Simulation summary

## Mo3NbW2Ag2 in Pmm2, at 3 GPa
optB88-vdW results
computed bandgap: 0.00 eV

## HgZn4SeTe4 in Cm, No. 8, 1.5 GPa
CAM-B3LYP results
computed bandgap: 4.24 eV

## CaCu3PdZn2 in Fmm2, No. 42, (001)-plane biaxial strain: +0.8%
vdW-DF results
computed bandgap: 0.00 eV

## Ir4Al5 in P-1, No. 2, fixed Ag4Al5 cell
BEEF-vdW results
computed bandgap: 0.00 eV